First-principles data

Crystal & Case & Theory & Remark & Binding energy of the Pt 4f7/2 photoemission line (zero at the Fermi level, calibrated using one measured line) [eV] & Pt 4f7/2 CLS relative to the substrate component [eV] \\
\hline
pristine Pt(111) & surface Pt atom (bonded to 9 Pt, and to O of the adsorbate; level with the adsorbate-free surface's top heavy atom) beside intact adsorbed acetylacetone (enol), adsorbate coverage of 0.94 per nm² & PBEsol ΔSCF on r2SCAN+rVV10 geometries & its lab check passed, but had no case like this & 71.23 & 0.17 \\